Relaxed structures from a DFT study of these cases:
- an O vacancy with added 2 H near the interface of HfO2 on Ge(001)
- an O vacancy near the interface of HfO2 on Ge(001)

They can include metastable forms and reference structures, such as a clean host or a free molecule. Learned potentials proposed many of the starting structures, and made any amorphous part.

A periodic cell (Ge88H6Hf37O85), relaxed in r2SCAN:
216
Lattice="11.3521 0 0 0 11.3521 0 -0.0988 -0.4446 27.7928" pbc="T T T"
Ge 0.37 2.449 0.524
Ge 8.215 5.514 0.534
Ge 5.922 7.924 0.503
Ge 11.149 8.739 0.485
Ge 2.672 0.07 0.6
Ge 5.161 3.221 0.628
Ge 3.354 4.987 0.594
Ge 8.826 11.272 0.696
Ge 9.86 7.015 1.699
Ge 7.11 9.78 1.714
Ge 4.236 1.38 1.917
Ge 1.502 4.12 1.916
Ge 4.228 6.879 1.917
Ge 6.97 4.083 2.025
Ge 1.339 9.9 1.978
Ge 10.108 1.38 2.093
Ge 11.32 5.6 3.163
Ge 8.507 8.409 3.246
Ge 5.685 11.218 3.189
Ge 2.809 8.403 3.259
Ge 2.809 2.689 3.418
Ge 8.512 2.737 3.365
Ge 5.659 5.585 3.442
Ge 0.033 11.244 3.52
Ge 7.084 1.251 4.699
Ge 9.937 4.221 4.708
Ge 1.378 6.974 4.666
Ge 7.098 7.046 4.749
Ge 4.255 9.839 4.672
Ge 4.227 4.137 4.796
Ge 9.88 9.793 4.768
Ge 1.44 1.327 4.871
Ge 5.678 2.697 6.137
Ge 2.785 5.579 6.137
Ge 8.512 5.621 6.145
Ge -0.022 8.375 6.132
Ge 5.654 8.444 6.138
Ge -0.023 2.776 6.167
Ge 2.87 11.235 6.183
Ge 8.476 11.233 6.163
Ge 7.087 4.162 7.53
Ge 4.203 7.021 7.535
Ge 1.394 9.815 7.537
Ge 4.27 1.317 7.6
Ge 9.897 1.335 7.554
Ge 1.402 4.173 7.59
Ge 9.921 6.997 7.602
Ge 7.06 9.844 7.59
Ge 11.317 -0.115 8.941
Ge 5.617 5.571 8.922
Ge 5.662 -0.099 9.012
Ge 2.839 2.758 8.999
Ge 8.512 2.78 8.966
Ge -0.022 5.564 8.997
Ge 2.784 8.419 8.97
Ge 8.501 8.447 8.999
Ge 1.379 1.304 10.338
Ge 7.031 7 10.325
Ge 7.089 1.367 10.357
Ge 9.951 4.146 10.441
Ge 4.234 4.213 10.445
Ge 1.359 7.01 10.393
Ge 4.189 9.846 10.389
Ge 9.917 9.866 10.454
Ge 8.488 5.647 11.739
Ge 2.774 -0.068 11.786
Ge 8.503 0.019 11.808
Ge 0.034 2.677 11.838
Ge 5.68 2.741 11.796
Ge 2.71 5.595 11.834
Ge 5.595 8.383 11.753
Ge -0.042 8.378 11.864
Ge 6.993 9.933 13.057
Ge 4.106 1.47 13.184
Ge 7.232 4.099 13.155
Ge 4.142 7.006 13.233
Ge 1.39 9.811 13.23
Ge 9.96 1.285 13.349
Ge 1.399 4.128 13.308
Ge 9.859 6.987 13.315
Ge 5.851 5.687 14.314
Ge 5.429 -0.131 14.391
Ge 10.847 5.088 14.467
Ge 8.169 8.402 14.532
Ge 9.131 3.286 14.551
Ge 3.106 8.768 14.638
Ge 0.072 -0.15 14.736
O 6.735 7.265 14.738
Ge 2.498 2.453 14.781
H 1.197 0.955 15.05
O 4.272 10.077 15.229
H 6.232 0.482 15.549
H 11.192 5.362 15.921
O 5.777 5.287 16.054
O 3.369 2.87 16.299
O 8.755 3.039 16.33
O 2.517 8.55 16.28
O 7.999 8.831 16.278
O 10.763 10.656 16.3
O 2.921 5.693 16.356
O 8.39 5.967 16.686
H 0.184 0.778 16.879
Hf 6.55 7.204 16.88
O 11.283 7.975 17.097
O 7.945 0.518 17.213
O 4.935 8.175 17.228
O 4.292 0.619 17.393
O 0.294 1.629 17.357
Hf 7.427 4.281 17.438
O 5.716 3.101 17.474
Hf 1.788 6.943 17.456
O 1.976 10.869 17.536
Hf 3.928 4.497 17.56
Hf 3.938 9.896 17.55
Hf 2.463 1.485 17.827
Hf 9.556 1.727 17.925
O 0.208 5.678 17.898
Hf 6.174 1.197 17.974
Hf 9.782 6.912 18.148
Hf 0.228 9.794 18.064
Hf 8.163 9.976 18.113
O 2.118 3.48 18.288
O 6.098 10.35 18.25
O 5.868 5.688 18.391
O 7.687 7.73 18.543
O 9.834 -0.094 18.728
O 7.917 2.588 18.856
O 2.897 5.87 18.879
O 1.794 8.488 18.894
O 9.841 8.905 18.904
O 10.37 3.32 18.989
O 8.339 5.149 19.003
Hf 0.699 4.343 19.349
O 3.936 9.956 19.564
O 2.715 1.203 19.803
O 5.673 1.024 19.879
O 4.237 3.793 19.878
Hf 6.842 6.446 19.965
O 10.243 6.486 20.018
O 7.802 10.348 20.112
O 0.51 10.535 20.078
Hf 8.948 3.804 20.481
O 6.036 8.197 20.523
Hf 5.772 10.282 20.552
O 1.17 2.951 20.84
Hf 3.377 5.478 20.821
Hf 2.438 9.145 20.762
Hf 4.342 2.111 20.903
Hf 9.706 10.437 20.88
O 10.202 1.397 20.955
O 1.249 5.543 20.967
Hf 0.98 0.958 21.233
O 7.804 5.298 21.332
O 3.363 7.414 21.31
O 5.344 5.8 21.472
O 10.442 4.383 21.686
Hf 10.882 6.752 21.852
O 9.519 8.594 21.876
O 0.89 8.287 22.013
O 4.236 9.596 22.003
O 8.043 2.944 22.122
O 2.039 10.749 22.109
O 5.443 0.362 22.285
O 3.069 1.694 22.421
Hf 5.173 7.789 22.396
O 8.41 0.041 22.465
O 5.244 3.09 22.547
O 2.94 4.401 22.513
O 10.935 10.978 22.517
Hf 0.893 3.999 22.601
Hf 6.688 4.475 22.808
O 6.753 9.238 22.777
Hf 9.502 1.658 22.858
O 0.376 1.97 23.147
O 9.492 6.444 23.326
O 6.778 6.727 23.326
Hf 3.68 -0.139 23.356
O 0.638 5.82 23.536
Hf 0.685 9.65 23.517
Hf 8.405 8.222 23.618
Hf 6.801 -0.234 23.794
Hf 3.703 3.241 23.961
O 2.591 9.68 24.232
O 4.623 7.494 24.325
O 9.708 3.426 24.429
O 10.408 8.875 24.5
O 1.679 3.652 24.619
O 7.372 1.547 24.677
O 7.413 4.643 24.677
O 4.898 4.71 24.655
O 5.046 10.521 24.718
O 9.924 0.959 24.8
O 2.937 1.376 24.857
O 8.113 9.924 24.887
Hf 9.35 5.418 25.035
Hf 0.91 1.608 25.138
O 0.536 -0.404 25.226
Hf 6.12 6.314 25.257
Hf 1.4 5.7 25.446
O 8.119 7.053 25.456
Hf 3.678 8.791 25.638
Hf 9.886 10.461 25.65
Hf 8.765 2.321 25.843
O 2.188 7.475 25.776
O 10.974 5.716 26.189
O 11.015 2.36 26.686
O 5.28 7.79 26.656
O 2.663 4.821 26.788
O 8.672 4.118 26.943
O 8.663 0.47 27.008
H 5.534 2.398 27.004
H 0.388 7.951 26.971
O 3.342 9.958 27.23
O 1.512 0.881 27.591
O 6.74 6.029 27.595
O 9.933 9.663 27.632

A periodic cell (Ge88H6Hf37O85, charge +1, net moment 1 μB), relaxed in r2SCAN:
216
Lattice="11.3521 0 0 0 11.3521 0 -0.0988 -0.4446 27.7928" pbc="T T T"
Ge 0.29 2.441 0.476
Ge 5.821 7.943 0.524
Ge 11.073 8.745 0.457
Ge 2.613 0.073 0.601
Ge 5.079 3.221 0.636
Ge 3.257 4.98 0.628
Ge 8.104 5.513 0.553
Ge 8.763 11.26 0.707
Ge 9.791 7.007 1.683
Ge 7.049 9.769 1.724
Ge 4.174 1.373 1.926
Ge 1.423 4.077 1.932
Ge 4.154 6.869 1.934
Ge 6.888 4.068 2.042
Ge 1.279 9.888 1.96
Ge 10.055 1.378 2.081
Ge 11.261 5.589 3.152
Ge 8.456 8.398 3.246
Ge 5.633 11.214 3.188
Ge 2.746 8.399 3.258
Ge 2.746 2.664 3.435
Ge 8.461 2.731 3.357
Ge 5.597 5.581 3.454
Ge 11.336 11.237 3.509
Ge 7.042 1.24 4.689
Ge 9.89 4.21 4.702
Ge 1.329 6.957 4.655
Ge 4.213 9.824 4.666
Ge 4.177 4.116 4.795
Ge 7.058 7.03 4.754
Ge 9.839 9.779 4.76
Ge 1.391 1.298 4.889
Ge 5.647 2.686 6.128
Ge 2.747 5.567 6.123
Ge 8.484 5.612 6.148
Ge 5.623 8.438 6.136
Ge 11.296 8.358 6.12
Ge 8.438 11.222 6.148
Ge 11.289 2.772 6.168
Ge 2.842 11.211 6.188
Ge 9.862 1.315 7.541
Ge 7.066 4.143 7.52
Ge 4.182 6.992 7.514
Ge 1.374 9.778 7.53
Ge 4.252 1.3 7.592
Ge 1.374 4.173 7.586
Ge 9.905 6.986 7.603
Ge 7.043 9.833 7.586
Ge 11.303 -0.134 8.912
Ge 5.618 5.567 8.905
Ge 5.649 -0.113 9.012
Ge 2.822 2.749 8.972
Ge 8.494 2.767 8.961
Ge -0.032 5.565 9.016
Ge 2.773 8.376 8.959
Ge 8.503 8.449 8.992
Ge 1.369 1.285 10.298
Ge 7.05 6.988 10.301
Ge 7.09 1.347 10.357
Ge 9.942 4.124 10.434
Ge 4.227 4.199 10.401
Ge 1.358 7.011 10.431
Ge 4.194 9.785 10.358
Ge 9.939 9.857 10.451
Ge 2.734 -0.147 11.708
Ge 8.505 5.645 11.722
Ge 5.621 8.356 11.736
Ge 8.559 0.025 11.805
Ge 0.022 2.626 11.817
Ge 5.687 2.76 11.757
Ge 2.763 5.595 11.83
Ge 0.001 8.434 11.923
Ge 4.165 1.309 13.011
Ge 7.068 9.897 13.003
Ge 7.241 4.097 13.119
Ge 1.357 4.15 13.22
Ge 4.19 6.992 13.243
Ge 9.911 6.97 13.296
Ge 1.402 9.925 13.348
Ge 9.991 1.291 13.414
Ge 5.539 -0.158 14.34
Ge 5.904 5.675 14.326
Ge 2.796 2.64 14.49
Ge 9.103 3.284 14.538
Ge 10.838 5.061 14.487
Ge 8.249 8.386 14.481
Ge 3.168 8.778 14.599
O 6.828 7.241 14.695
Ge 0.17 0.04 14.972
O 4.413 10.041 15.188
H 1.929 1.72 15.418
H 6.299 0.596 15.45
O 4.168 3.309 15.51
H 4.801 2.606 15.736
H 11.283 5.303 15.918
O 5.965 5.296 16.071
O 8.706 3.07 16.249
O 3.153 5.616 16.234
O 2.692 8.455 16.238
O 8.095 8.836 16.205
O 10.885 10.655 16.432
O 8.576 5.976 16.688
Hf 6.742 7.191 16.85
O 0.203 7.763 16.927
O 5.06 8.046 17.242
O 4.425 0.746 17.394
O 5.891 3.033 17.394
Hf 2.008 6.799 17.377
Hf 4.242 9.849 17.444
O 2.233 10.714 17.352
Hf 7.612 4.237 17.478
Hf 4.247 4.504 17.454
O 8.319 0.551 17.558
O 6.246 10.413 17.745
O 2.543 3.199 17.819
O 0.442 5.557 17.941
Hf 0.555 9.555 17.916
Hf 6.375 1.157 18.042
Hf 2.584 1.18 18.137
Hf 10.008 6.766 18.12
Hf 8.334 9.903 18.099
O 5.984 5.62 18.403
O 7.735 7.786 18.543
O 10.022 8.805 18.502
O 0.548 1.408 18.661
Hf 9.776 1.588 18.689
O 3.061 5.617 18.772
O 2.012 8.249 18.842
O 10.492 3.572 18.934
O 8.024 2.724 18.975
O 8.464 5.282 18.998
Hf 1.081 4.009 19.099
O 9.827 -0.278 19.441
O 4.084 9.897 19.499
O 1.006 10.341 19.8
O 5.8 0.915 19.916
O 4.348 3.675 19.938
Hf 6.916 6.52 19.945
O 2.961 1.051 20.04
O 7.577 10.146 20.001
O 10.346 6.532 20.072
Hf 9.169 4.065 20.499
O 5.975 8.176 20.563
O 1.402 5.264 20.748
Hf 2.466 9.116 20.69
Hf 5.683 10.259 20.729
Hf 0.803 0.8 20.809
O 10.041 1.875 20.802
O 1.245 2.799 20.812
Hf 3.475 5.394 20.777
Hf 4.541 2.077 21.067
Hf 9.153 10.336 21.232
O 3.366 7.329 21.283
O 7.976 5.554 21.361
O 5.442 5.781 21.465
O 10.534 4.5 21.901
Hf 10.874 6.727 21.954
O 0.844 8.357 21.983
O 9.373 8.488 21.958
O 4.114 9.568 22.048
O 8.09 3.146 22.067
O 1.933 10.889 22.081
O 10.805 -0.223 22.193
O 5.367 0.351 22.345
O 8.197 0.271 22.446
Hf 5.108 7.742 22.394
Hf 1.057 3.968 22.501
O 3.095 4.435 22.539
O 3.227 1.802 22.576
O 5.387 3.177 22.674
Hf 6.799 4.603 22.741
O 6.731 9.314 22.73
Hf 9.525 1.885 22.831
O 0.25 2.092 23.248
Hf 3.552 -0.085 23.385
O 0.84 5.87 23.407
O 6.716 6.774 23.401
Hf 0.592 9.819 23.378
O 9.529 6.453 23.501
Hf 8.308 8.156 23.759
Hf 6.685 -0.213 23.931
Hf 3.791 3.266 24.051
O 4.539 7.509 24.328
O 2.405 9.758 24.268
O 9.432 3.373 24.449
O 10.322 9.025 24.409
O 1.751 3.687 24.581
O 9.407 0.903 24.664
O 7.249 4.673 24.692
O 4.928 10.468 24.707
O 6.843 1.567 24.94
O 0.322 -0.18 25.042
O 2.959 1.389 24.963
O 4.699 4.779 24.991
O 7.974 9.885 24.951
Hf 0.983 1.744 25.153
Hf 9.237 5.364 25.151
Hf 5.976 6.307 25.332
Hf 1.415 5.718 25.387
O 8.058 7.03 25.553
Hf 3.587 8.826 25.618
Hf 9.785 10.541 25.624
Hf 8.426 2.275 25.832
O 2.146 7.486 25.819
O 10.964 5.672 26.082
O 10.964 2.339 26.626
O 5.178 7.828 26.682
O 2.448 4.805 26.878
H 0.288 7.935 26.935
O 8.562 0.489 27.039
H 5.47 2.376 27.027
O 8.554 4.101 26.959
O 3.285 9.98 27.222
O 1.445 0.862 27.576
O 6.623 6.032 27.622
O 9.876 9.691 27.607

A periodic cell (Ge88H6Hf37O85, charge +1, net moment 1 μB), relaxed in r2SCAN:
216
Lattice="11.3521 0 0 0 11.3521 0 -0.0988 -0.4446 27.7928" pbc="T T T"
Ge 0.365 2.445 0.525
Ge 8.211 5.51 0.536
Ge 5.918 7.92 0.507
Ge 11.144 8.735 0.489
Ge 2.666 0.067 0.603
Ge 5.154 3.214 0.636
Ge 3.347 4.982 0.597
Ge 8.822 11.267 0.697
Ge 9.855 7.009 1.704
Ge 7.105 9.775 1.718
Ge 4.228 1.374 1.924
Ge 1.495 4.112 1.921
Ge 4.224 6.875 1.918
Ge 6.966 4.079 2.027
Ge 1.336 9.897 1.98
Ge 10.104 1.377 2.093
Ge 11.317 5.596 3.167
Ge 5.681 11.214 3.193
Ge 2.806 8.4 3.258
Ge 8.504 8.405 3.251
Ge 2.802 2.683 3.428
Ge 8.509 2.733 3.364
Ge 5.657 5.582 3.442
Ge 0.031 11.241 3.521
Ge 7.083 1.248 4.698
Ge 9.932 4.216 4.71
Ge 1.378 6.971 4.666
Ge 4.253 9.833 4.675
Ge 4.226 4.134 4.795
Ge 7.094 7.041 4.754
Ge 9.88 9.79 4.767
Ge 1.433 1.318 4.882
Ge 5.678 2.695 6.133
Ge 2.788 5.578 6.133
Ge 8.511 5.618 6.15
Ge -0.022 8.371 6.129
Ge 5.654 8.443 6.144
Ge 11.324 2.775 6.174
Ge 2.87 11.225 6.191
Ge 8.477 11.23 6.159
Ge 7.083 4.157 7.53
Ge 4.203 7.014 7.537
Ge 1.395 9.8 7.544
Ge 4.274 1.315 7.596
Ge 9.89 1.329 7.559
Ge 1.405 4.177 7.586
Ge 9.924 7 7.601
Ge 7.07 9.842 7.588
Ge 11.319 -0.121 8.941
Ge 5.626 5.575 8.927
Ge 5.673 -0.099 9.005
Ge 2.844 2.759 8.988
Ge 8.503 2.777 8.971
Ge -0.017 5.569 8.993
Ge 2.786 8.402 8.983
Ge 8.508 8.448 9.002
Ge 1.385 1.308 10.323
Ge 7.042 7.002 10.331
Ge 7.087 1.36 10.37
Ge 4.234 4.213 10.437
Ge 9.945 4.157 10.422
Ge 1.354 7 10.416
Ge 4.211 9.835 10.37
Ge 9.925 9.866 10.46
Ge 2.793 -0.074 11.746
Ge 8.506 5.656 11.743
Ge 8.518 0.017 11.821
Ge 0.018 2.677 11.804
Ge 5.694 2.768 11.796
Ge 5.606 8.385 11.756
Ge 2.732 5.593 11.852
Ge -0.031 8.396 11.891
Ge 4.169 1.407 13.142
Ge 7.017 9.919 13.066
Ge 7.251 4.11 13.16
Ge 4.161 7.006 13.245
Ge 1.455 9.827 13.224
Ge 9.975 1.315 13.348
Ge 1.336 4.15 13.274
Ge 9.871 6.991 13.335
Ge 5.874 5.695 14.317
Ge 5.466 -0.156 14.416
Ge 10.833 5.095 14.516
Ge 8.188 8.397 14.546
Ge 2.592 2.531 14.634
Ge 9.129 3.292 14.57
Ge 0.172 -0.068 14.683
O 6.744 7.273 14.742
Ge 3.133 8.763 14.656
H 1.44 1.245 14.885
O 4.287 10.08 15.244
H 6.246 0.5 15.562
O 5.776 5.287 16.049
H 11.229 5.343 15.962
O 3.258 2.818 16.244
O 10.892 10.709 16.228
O 8.742 3.035 16.336
O 2.908 5.679 16.348
O 2.516 8.55 16.282
O 8.021 8.831 16.284
O 8.385 5.957 16.688
H 0.159 0.779 16.868
Hf 6.548 7.202 16.887
O 11.276 7.982 17.095
O 7.936 0.52 17.223
O 4.934 8.177 17.222
O 0.287 1.643 17.329
O 4.283 0.632 17.402
Hf 7.401 4.281 17.447
O 5.673 3.1 17.453
Hf 1.786 6.946 17.457
O 1.984 10.863 17.549
Hf 3.904 4.491 17.564
Hf 3.953 9.902 17.575
Hf 2.446 1.47 17.84
Hf 9.547 1.736 17.932
O 0.211 5.68 17.895
Hf 6.167 1.203 17.99
Hf 0.232 9.795 18.061
Hf 8.152 9.975 18.125
Hf 9.775 6.912 18.156
O 6.087 10.356 18.244
O 2.126 3.481 18.288
O 5.857 5.685 18.387
O 7.679 7.731 18.545
O 9.859 -0.111 18.668
O 7.89 2.596 18.847
O 2.912 5.876 18.869
O 1.788 8.488 18.895
O 9.838 8.901 18.909
O 10.353 3.327 18.99
O 8.318 5.153 19.007
Hf 0.689 4.338 19.351
O 3.938 9.956 19.581
O 2.703 1.199 19.81
O 5.667 1.019 19.891
O 4.232 3.789 19.88
Hf 6.827 6.444 19.973
O 10.24 6.469 20.016
O 7.804 10.364 20.109
O 0.502 10.527 20.078
Hf 8.939 3.819 20.491
O 6.03 8.198 20.526
Hf 5.771 10.283 20.581
O 1.155 2.945 20.834
Hf 3.374 5.474 20.823
Hf 2.432 9.14 20.773
O 10.189 1.378 20.941
Hf 4.334 2.109 20.913
Hf 9.71 10.421 20.883
O 1.247 5.538 20.957
Hf 0.97 0.952 21.239
O 7.797 5.307 21.342
O 3.357 7.409 21.312
O 5.338 5.798 21.474
O 10.437 4.384 21.687
Hf 10.877 6.747 21.857
O 9.512 8.588 21.873
O 0.883 8.284 22.015
O 4.226 9.591 22.015
O 8.036 2.944 22.119
O 2.031 10.745 22.114
O 5.432 0.359 22.293
O 3.057 1.692 22.426
Hf 5.164 7.786 22.404
O 8.402 0.033 22.469
O 2.935 4.394 22.509
O 10.928 10.971 22.517
O 5.238 3.085 22.55
Hf 0.889 3.994 22.601
Hf 6.678 4.473 22.816
O 6.743 9.243 22.767
Hf 9.49 1.649 22.854
O 0.363 1.966 23.142
O 9.488 6.444 23.328
O 6.771 6.729 23.33
Hf 3.669 -0.14 23.368
O 0.637 5.816 23.532
Hf 0.679 9.645 23.524
Hf 8.396 8.218 23.619
Hf 6.793 -0.235 23.803
Hf 3.695 3.238 23.965
O 2.583 9.676 24.239
O 4.616 7.491 24.33
O 9.702 3.424 24.43
O 10.397 8.873 24.498
O 1.672 3.648 24.615
O 4.894 4.71 24.649
O 7.369 1.547 24.674
O 7.407 4.641 24.68
O 5.039 10.518 24.724
O 9.917 0.956 24.798
O 2.928 1.372 24.86
O 8.102 9.918 24.889
Hf 9.345 5.415 25.038
Hf 0.898 1.604 25.137
O 0.526 10.945 25.227
Hf 6.116 6.313 25.262
Hf 1.396 5.696 25.447
O 8.113 7.052 25.457
Hf 3.671 8.787 25.645
Hf 9.876 10.457 25.651
Hf 8.761 2.32 25.842
O 2.182 7.469 25.782
O 10.971 5.714 26.188
O 11.008 2.355 26.688
O 5.275 7.787 26.661
O 2.655 4.809 26.79
O 8.669 4.117 26.945
O 8.657 0.464 27.009
H 5.527 2.385 27.014
H 0.383 7.941 26.977
O 3.338 9.954 27.237
O 1.506 0.877 27.595
O 6.738 6.028 27.599
O 9.927 9.657 27.635

A periodic cell (Ge88H6Hf37O85, charge +2), relaxed in r2SCAN:
216
Lattice="11.3521 0 0 0 11.3521 0 -0.0988 -0.4446 27.7928" pbc="T T T"
Ge 0.31 2.445 0.481
Ge 8.15 5.507 0.522
Ge 5.875 7.932 0.514
Ge 11.107 8.723 0.467
Ge 2.616 0.084 0.59
Ge 5.103 3.204 0.624
Ge 3.287 4.955 0.625
Ge 8.807 11.232 0.699
Ge 9.817 6.995 1.679
Ge 7.075 9.766 1.718
Ge 4.184 1.369 1.917
Ge 1.441 4.079 1.933
Ge 4.176 6.871 1.9
Ge 6.918 4.066 2.008
Ge 1.296 9.896 1.956
Ge 10.077 1.371 2.075
Ge 11.274 5.584 3.151
Ge 2.769 8.401 3.236
Ge 8.474 8.389 3.236
Ge 5.643 11.208 3.175
Ge 8.475 2.728 3.338
Ge 2.755 2.654 3.429
Ge 5.618 5.577 3.421
Ge 0.004 11.237 3.507
Ge 1.346 6.962 4.634
Ge 7.051 1.242 4.668
Ge 9.897 4.205 4.693
Ge 7.066 7.026 4.738
Ge 4.226 9.821 4.657
Ge 9.856 9.78 4.737
Ge 4.19 4.117 4.762
Ge 1.401 1.294 4.893
Ge 5.648 2.689 6.1
Ge 2.762 5.565 6.09
Ge 8.486 5.608 6.136
Ge 5.632 8.434 6.124
Ge 11.306 8.362 6.097
Ge 8.453 11.222 6.115
Ge 11.291 2.77 6.162
Ge 2.853 11.203 6.188
Ge 9.853 1.315 7.528
Ge 7.049 4.147 7.501
Ge 4.184 6.983 7.493
Ge 1.375 9.766 7.524
Ge 4.265 1.308 7.575
Ge 1.386 4.179 7.556
Ge 9.909 6.998 7.576
Ge 7.067 9.837 7.552
Ge 11.298 -0.134 8.892
Ge 8.461 2.765 8.937
Ge 5.61 5.571 8.901
Ge 2.771 8.346 8.945
Ge 5.686 -0.104 8.972
Ge 2.826 2.759 8.95
Ge -0.022 5.58 8.972
Ge 8.5 8.449 8.976
Ge 1.366 1.294 10.261
Ge 9.912 4.16 10.35
Ge 7.036 7.001 10.299
Ge 4.237 9.771 10.272
Ge 7.075 1.356 10.374
Ge 4.214 4.211 10.403
Ge 1.359 6.976 10.435
Ge 9.929 9.861 10.431
Ge 2.813 -0.149 11.587
Ge -0.032 2.676 11.708
Ge 8.502 5.658 11.698
Ge 5.605 8.371 11.735
Ge 8.544 0.022 11.807
Ge 5.65 2.773 11.777
Ge 2.743 5.556 11.882
Ge -0.01 8.418 11.882
Ge 4.102 1.322 13.024
Ge 7.029 9.926 13.024
Ge 7.246 4.107 13.107
Ge 1.292 4.071 13.226
Ge 1.51 9.873 13.169
Ge 9.995 1.344 13.325
Ge 4.171 7.009 13.266
Ge 9.9 6.982 13.286
Ge 5.926 5.711 14.306
Ge 5.481 -0.134 14.371
Ge 2.213 2.1 14.388
Ge 9.097 3.297 14.546
Ge 10.824 5.072 14.478
Ge 8.246 8.424 14.482
Ge 0.431 0.18 14.569
Ge 3.17 8.817 14.65
O 6.803 7.301 14.706
O 4.334 10.122 15.272
H 6.229 0.609 15.499
H 3.993 1.958 15.928
H 11.273 5.355 15.898
O 3.128 2.392 15.996
O 5.932 5.313 16.056
O -0.055 10.877 16.135
O 8.095 8.903 16.223
O 8.639 3.111 16.261
O 2.568 8.54 16.265
O 3.09 5.664 16.434
O 8.508 6.043 16.676
Hf 6.664 7.241 16.831
H 0.18 0.797 17.014
O -0.006 7.985 17.042
O 5.045 8.207 17.21
Hf 7.494 4.3 17.4
Hf 1.895 6.968 17.441
O 8.123 0.638 17.51
O 4.401 0.745 17.508
O 5.698 3.143 17.461
Hf 4.162 9.951 17.625
O 2.188 10.8 17.617
O 0.344 1.546 17.673
Hf 4.105 4.612 17.732
O 0.322 5.71 17.885
Hf 0.397 9.772 17.944
Hf 2.523 1.396 18.01
Hf 6.313 1.297 18.136
Hf 8.204 9.957 18.093
O 6.209 10.458 18.142
O 2.354 3.445 18.195
Hf 9.884 6.834 18.185
O 5.831 5.767 18.408
O 7.727 7.836 18.516
O 10.043 10.949 18.515
Hf 9.708 1.64 18.551
O 7.957 2.778 18.929
O 8.314 5.333 18.94
O 1.9 8.448 18.893
O 10.468 3.515 19.011
O 2.915 5.845 18.954
O 10.047 8.698 19.076
Hf 0.92 4.362 19.285
O 4.101 9.977 19.636
Hf 6.837 6.585 19.943
O 5.798 1.03 20.019
O 2.803 1.164 19.957
O 4.299 3.799 20.003
O 0.673 10.506 20.018
O 10.299 6.137 20.08
O 7.963 10.334 20.111
Hf 9.105 4.199 20.457
O 6.039 8.287 20.539
O 10.144 1.31 20.599
Hf 9.913 10.097 20.7
O 1.152 2.922 20.78
Hf 2.506 9.2 20.75
Hf 5.921 10.348 20.788
Hf 3.442 5.497 20.923
O 1.322 5.476 20.98
Hf 4.439 2.118 21.085
Hf 0.983 0.933 21.21
O 7.903 5.607 21.338
O 3.38 7.45 21.335
O 5.407 5.865 21.482
O 10.482 4.353 21.919
Hf 10.929 6.679 21.936
O 9.488 8.459 21.854
O 8.091 3.146 21.958
O 0.841 8.331 21.953
O 4.209 9.648 22.073
O 2.003 10.788 22.158
O 5.354 0.443 22.406
Hf 5.164 7.858 22.435
O 10.824 10.97 22.352
O 8.124 0.371 22.533
O 3.063 1.77 22.515
Hf 0.987 3.961 22.587
O 3.032 4.453 22.604
Hf 9.456 1.748 22.736
O 5.306 3.19 22.681
Hf 6.782 4.584 22.712
O 6.731 9.367 22.701
O 0.332 1.931 23.107
O 9.538 6.441 23.416
O 6.762 6.828 23.362
Hf 3.612 -0.114 23.454
O 0.75 5.834 23.5
Hf 0.623 9.689 23.475
Hf 8.382 8.2 23.642
Hf 6.748 -0.14 23.943
Hf 3.755 3.292 24.1
O 4.571 7.495 24.322
O 2.483 9.679 24.278
O 9.496 3.373 24.392
O 10.358 8.92 24.456
O 1.662 3.629 24.604
O 7.278 4.696 24.618
O 9.616 0.921 24.667
O 4.966 10.467 24.756
O 8.039 9.896 24.884
O 2.954 1.392 24.956
O 6.987 1.585 24.997
O 4.722 4.771 24.975
O 0.409 -0.297 25.107
Hf 9.266 5.376 25.091
Hf 0.949 1.655 25.156
Hf 6.046 6.334 25.297
Hf 1.392 5.69 25.461
O 8.096 7.042 25.482
Hf 9.811 10.502 25.621
Hf 3.634 8.795 25.661
Hf 8.607 2.274 25.844
O 2.188 7.436 25.853
O 10.938 5.684 26.135
O 10.954 2.323 26.626
O 5.25 7.831 26.666
O 8.586 4.117 26.905
O 2.469 4.706 26.86
O 8.647 0.44 27.013
H 5.463 2.36 27.006
H 0.347 7.919 26.959
O 3.286 9.97 27.227
O 1.461 0.882 27.539
O 6.681 6.037 27.589
O 9.902 9.646 27.603
